DFT results

[r2SCAN + T-matrix and Boltzmann transport] zinc-blende AlAs (F-43m), Ta on Al's site, charge +2, no free-carrier scattering (remark: this method missed its lab check on dopants that give free carriers; the defect's scattering is probably a little low): threshold defect concentration (lowering the lattice thermal conductivity at 300 K by 10%) = 1.4e+18 cm⁻³, threshold defect concentration (lowering the lattice thermal conductivity at 300 K by 50%) = 2.2e+19 cm⁻³
[HSE06 (partly with r2SCAN force constants) + T-matrix and Boltzmann transport] AsGa, Sn_As, net charge: +1, unpaired electrons: 2, free-carrier scattering omitted (remark: the same calculation in r2SCAN missed its lab check on dopants that give free carriers; the defect's scattering is probably a little low; leaves out scattering by the defect's spin or reorientation; rough, as its electronic state depends on the k-points): threshold defect concentration (lowering the lattice thermal conductivity at 300 K by 10%) = 7.9e+18 cm⁻³, threshold defect concentration (lowering the lattice thermal conductivity at 300 K by 50%) = 1.3e+20 cm⁻³
[HSE06 (partly with r2SCAN force constants) + T-matrix and Boltzmann transport] ZnInGaO4 (R3m), Sr on Ga's site, ordered model, charge -1, no free-carrier scattering, averaged over directions (remark: the same calculation in r2SCAN missed its lab check on dopants that give free carriers; the defect's scattering is probably a little low; the real, disordered material conducts heat much less well): threshold defect concentration (lowering the lattice thermal conductivity at 300 K by 10%) = 2.6e+19 cm⁻³, threshold defect concentration (lowering the lattice thermal conductivity at 300 K by 50%) = 7.5e+20 cm⁻³
[PBEsol (partly with r2SCAN force constants) + T-matrix and Boltzmann transport] InP, Ni_In, net charge: -1, unpaired electrons: 2, free-carrier scattering omitted (remark: the same calculation in r2SCAN missed its lab check on dopants that give free carriers; the defect's scattering is probably a little low; leaves out scattering by the defect's spin or reorientation; from a small supercell, whose images affect the defect strongly; sensitive to a small gap between the defect's levels): threshold defect concentration (lowering the lattice thermal conductivity at 300 K by 10%) = 1.2e+18 cm⁻³, threshold defect concentration (lowering the lattice thermal conductivity at 300 K by 50%) = 1.8e+19 cm⁻³
[r2SCAN + T-matrix and Boltzmann transport] GaN, Nb_Ga, +1 charge state with 1 unpaired spin, without phonon-carrier scattering, isotropic average (remark: this method missed its lab check on dopants that give free carriers; the defect's scattering is probably a little low; leaves out scattering by the defect's spin or reorientation): threshold defect concentration (lowering the lattice thermal conductivity at 300 K by 10%) = 3.8e+18 cm⁻³, threshold defect concentration (lowering the lattice thermal conductivity at 300 K by 50%) = 6.8e+19 cm⁻³
[r2SCAN + T-matrix and Boltzmann transport] tetragonal GeO2, W_Ge, +2 charge state, excluding phonon scattering by free carriers, isotropic average (remark: this method missed its lab check on dopants that give free carriers; the defect's scattering is probably a little low): threshold defect concentration (lowering the lattice thermal conductivity at 300 K by 10%) = 1.5e+19 cm⁻³, threshold defect concentration (lowering the lattice thermal conductivity at 300 K by 50%) = 2.6e+20 cm⁻³
[r2SCAN + T-matrix and Boltzmann transport] 4H-CSi, Cl_C, 4H structure, hexagonal C lattice site, charge-neutral, spin moment 1 μ_B, orientation-averaged (remark: this method missed its lab check; leaves out scattering by the defect's spin or reorientation): threshold defect concentration (lowering the lattice thermal conductivity at 300 K by 10%) = 5.2e+18 cm⁻³, threshold defect concentration (lowering the lattice thermal conductivity at 300 K by 50%) = 1.1e+20 cm⁻³
[PBEsol (partly with r2SCAN force constants) + T-matrix and Boltzmann transport] bixbyite In2O3 (Ia-3), Li on In's site, C2-symmetric In site, charge +1, 1 unpaired electron, no free-carrier scattering (remark: the same calculation in r2SCAN missed its lab check on dopants that give free carriers; the defect's scattering is probably a little low; leaves out scattering by the defect's spin or reorientation): threshold defect concentration (lowering the lattice thermal conductivity at 300 K by 10%) = 2.1e+19 cm⁻³, threshold defect concentration (lowering the lattice thermal conductivity at 300 K by 50%) = 3.4e+20 cm⁻³
[HSE06 (partly with r2SCAN force constants) + T-matrix and Boltzmann transport] ZnTe (F-43m), vacancy on Zn's site, charge -2, no free-carrier scattering (remark: the same calculation in r2SCAN missed its lab check on dopants that give free carriers; the defect's scattering is probably a little low; a lower structure may have been missed; this charge state may not be the stable one): threshold defect concentration (lowering the lattice thermal conductivity at 300 K by 10%) = 7.3e+18 cm⁻³, threshold defect concentration (lowering the lattice thermal conductivity at 300 K by 50%) = 9.9e+19 cm⁻³
[PBEsol (partly with r2SCAN force constants) + T-matrix and Boltzmann transport] zinc-blende BP (F-43m), interstitial Co, charge +1, 2 unpaired electrons, no free-carrier scattering (remark: the same calculation in r2SCAN missed its lab check on dopants that give free carriers; leaves out scattering by the defect's spin or reorientation; from a small supercell, whose images affect the defect strongly): threshold defect concentration (lowering the lattice thermal conductivity at 300 K by 10%) = 1.8e+18 cm⁻³, threshold defect concentration (lowering the lattice thermal conductivity at 300 K by 50%) = 4e+19 cm⁻³
[HSE06 (partly with r2SCAN force constants) + T-matrix and Boltzmann transport] monoclinic HfO2, As_i, +3 charge state, excluding phonon scattering by free carriers, isotropic average (remark: the same calculation in r2SCAN missed its lab check on dopants that give free carriers; the defect's scattering is probably a little low; the host's anharmonic force constants fit less well than usual): threshold defect concentration (lowering the lattice thermal conductivity at 300 K by 10%) = 2.5e+19 cm⁻³, threshold defect concentration (lowering the lattice thermal conductivity at 300 K by 50%) = 4e+20 cm⁻³